Calculated properties

pre-reaction complex of the gas-phase protolysis MoOCl3 + N2H4 → MoO(NH2NH)Cl2 + HCl, S = 1/2 by ωB97M-V//ωB97X-D3(BJ) (remark: not checked against measurements) => H_rel (298 K, separated reactants as zero) -139.6 kJ/mol
isolated Ti adatom on Ru(10-10) by RPBE (remark: the same calculation in r2SCAN+rVV10 missed its lab check on barriers; the program warned about an electronic state; the slab's magnetism may be an artefact) => E_d (hopping, easiest direction) 0.097 eV, activation energy for adatom hopping in the second easiest direction 0.863 eV
H loss from adsorbed N2H4 to give NH2NH* and H* on Rh(111) after preadsorption of 1.3 C5H5 per nm², periodic surface cell of 1.57 square nanometres by r2SCAN+rVV10//rev-vdW-DF2 (remark: not checked against measurements; the slab's lower magnetic state isn't used) => energy change of the surface reaction, each species adsorbed on its own -0.55 eV
aminated monoclinic HfO2(001), with 3.8 bridging NH2 and 3.8 bridging OH per nm², reaction N-H* + SiH3(NiPr2) → N-SiH3* + HNiPr2 (first ligand exchange), computational cell spanning 1.06 nm^2 by r2SCAN+rVV10 => slab HOMO energy vs. vacuum after reaction (any gas-phase product removed) -6.03 eV, position of the reacted slab's lowest empty electronic state relative to E_vac after release of any product gas -2.35 eV, change in outward dipole moment per cell from the pre-reaction to the post-reaction surface (any gaseous product removed) -0.31 e Å
gaseous Mn(MeCp)(CO)2, name: dicarbonyl(methylcyclopentadienyl)manganese by G0W0@ωB97X-D3(BJ)//ωB97X-D3(BJ) (remark: not checked against measurements; a ground state's spin is unsure) => binding energy of occupied level 19 counted down from the HOMO, degenerate levels counted once 17.0 eV, binding energy of occupied level 20 counted down from the HOMO, degenerate levels counted once 17.9 eV, binding energy of occupied level 21 counted down from the HOMO, degenerate levels counted once 18.3 eV, binding energy of occupied level 22 counted down from the HOMO, degenerate levels counted once 18.5 eV, binding energy of occupied level 23 counted down from the HOMO, degenerate levels counted once 21.6 eV, binding energy of occupied level 24 counted down from the HOMO, degenerate levels counted once 22.7 eV
rutile TiO2 (space group P42/mnm), Cr on Ti's site, charge +1, spin 1/2, about C1 symmetry, nucleus: O with 1 Cr at 1.84 Å and 2 Ti at 2.01 to 2.06 Å, 1.84 Å from the atom with the most spin by HSE => isotropic hyperfine parameter a for ¹⁷O 4.44 MHz, ¹⁷O anisotropic HFCC A_aniso (A∥ = A_iso + 2A_aniso) -9.13 MHz, ¹⁷O nuclear quadrupole coupling e²Qq/h -3.30 MHz, quadrupolar asymmetry parameter η_Q 0.21, atomic spin population (Voronoi partitioning) -0.009 electrons, l = 0 projected spin population in the atom's PAW sphere -0.001 electrons
Si(100)-(2×1), with one H on each dimer atom, band of the skeletal bend at CH bonded to two C and Si (mixed with the Si-C stretch of CH bonded to two C and Si; bend of CH bonded to two C; the lower in wavenumber of 2 such; one mode per cell) at the reacting site after the step Si-H* + CoCp2 → Si-C5H5* + CoH(C5H5), 1.2 nm² cell by r2SCAN+rVV10 (remark: the product may have lower forms) => vibrational frequency in the harmonic approximation 696 1/cm
slab model of the orthorhombic Pca21 HfO2 (001) surface (free-standing, 6 cation layers), c-axis polarization, 1×2 cell (52 Å²) containing 1 O vacancy and 2 La in place of Hf, the dopants in the outermost cation plane on the P+ side, with 2 OH⁻ adsorbed on P+ and 2 H⁺ on P− by r2SCAN+rVV10 (remark: not checked against measurements) => average change in bond vectors upon doping, cation layer 1 counted from the polarization-positive face 0.88 Å, average change in bond vectors upon doping, cation layer 2 counted from the polarization-positive face 0.27 Å, average change in bond vectors upon doping, cation layer 3 counted from the polarization-positive face 0.08 Å, average change in bond vectors upon doping, cation layer 4 counted from the polarization-positive face 0.03 Å, average change in bond vectors upon doping, cation layer 5 counted from the polarization-positive face 0.02 Å, average change in bond vectors upon doping, cation layer 6 counted from the polarization-positive face 0.01 Å
Ge4Se3S (space group P-1), interstitial Co, an ordered alloy by r2SCAN+rVV10 (remark: this charge state isn't settled) => Bader charge of the Co atom in charge state +2 0.39 e
SiHCl3* dissociation into SiHCl2* and Cl* on the Si-terminated (112) surface of tetragonal MoSi2 with 19.4 preadsorbed Mo atoms per nm², periodic surface cell of 1.24 square nanometres by harmonic transition-state theory on r2SCAN+rVV10//rev-vdW-DF2 (remark: the same calculation in rev-vdW-DF2 missed its lab check on clean surfaces' barriers; an adsorbed state may be short-lived; it may split as it lands; no saddle was found on the path; further bonds break past the saddle) => log10 of the forward rate constant in s⁻¹ at 200 °C 10.5, log10 of the forward rate constant in s⁻¹ at 300 °C 11.0, log10 of the forward rate constant in s⁻¹ at 400 °C 11.4
zircon (ZrSiO4), interstitial K (K_i) diffusion, path: the lowest for long-range travel along one line, charge +1 by r²SCAN (remark: not checked against measurements) => activation energy for migration 0.05 eV, pressure derivative of the migration barrier, dE_m/dP 0.7 Å^3, strain derivative of the migration barrier for biaxial strain in the (001) plane (tensile positive) -19 meV/%, dE_m/dε (uniaxial stress ∥ [100], tensile ε > 0) -9 meV/%
TiN(111), with a full layer of NH in the places of the next N, Cl atom (bonded to B; accepting 2 H bonds from N; one of 3 alike) of intact adsorbed BCl3, coverage 1.08 per nm² by RPBE ΔSCF on r2SCAN+rVV10 geometries (remark: not checked against measurements; an idealized termination) => BE(Cl 2p3/2) + Φ(adsorbate-free surface) − BE(Cl 2p3/2, Cl bonded to B in BCl3 gas) -5.33 eV
GaP, Pt atom occupying a Ga lattice site, μ_tot(q = +1) = 2 μB, μ_tot(q = 0) = 3 μB by DD-r2SCAN (remark: the spin is unsure; such values missed their lab check) => lattice relaxation energy in charge state +1, starting from the relaxed structure of charge state 0 0.11 eV, Huang–Rhys factor in charge state +1, starting from the geometry of charge state 0 5.4, 1D effective phonon energy ħΩ, charge +1, +1/0 CCD 18 meV, lattice relaxation energy in charge state 0, starting from the relaxed structure of charge state +1 0.13 eV, Huang–Rhys factor in charge state 0, starting from the geometry of charge state +1 5.8, 1D effective phonon energy ħΩ, charge 0, +1/0 CCD 19 meV
non-crystalline In–Ga–Zn oxide with [In]:[Ga]:[Zn] = 3:1:1, O atom (bonded to 2 In and 2 Ga; 3.01 Å from the defect) at an O vacancy holding two H (charge +2; as one H on metal and a hydroxyl; the missing O was bonded to 2 In and 1 Ga; nearest metals Ga at 1.7 Å, In at 2.3 Å, In at 2.9 Å, In at 3.3 Å and Zn at 3.4 Å) by r²SCAN (remark: not checked against measurements; a learned potential made the glass; includes a lasting rearrangement of the glass; without the cell's charged background, about 0.2 eV higher per unit of positive charge; with the core hole its sign may differ) => O 1s binding energy shift without final-state effects, relative to the O average in the defect-free film 0.76 eV, initial-state O 1s core-level binding energy shift relative to the same atom in the defect-free structure 0.16 eV
GaN, layered hexagonal, buckling suppressed by constraint, cation-site dopants Li (12.5%) and Si (25%), cell and ions relaxed to zero stress, single Ga30Si12Li6N48 SQS cell by GGA-PBEsol (remark: the same calculation in HSE06 missed its lab check) => calculated band gap (counting any defect levels) 1.36 eV
β-Si3N4(0001) with 6.0 Si-H and 6.0 NH per nm², etch step (*N)2(*NH)SiH + H2O(g) → (*N)2(*NH)Si(OH) + H2(g) (H2O replacing H), 1.50 nm² cell by rev-vdW-DF2//r2SCAN+rVV10 (remark: r2SCAN+rVV10 missed its lab check on barriers) => barrier height ΔE‡ above the adsorbed pre-reaction complex 1.67 eV, energy of the transition state with respect to the infinitely separated reactants 1.30 eV, reverse activation energy relative to the adsorbed products 2.36 eV, maximum energy increase from any state to any later state along the reaction path, counting desorption 1.67 eV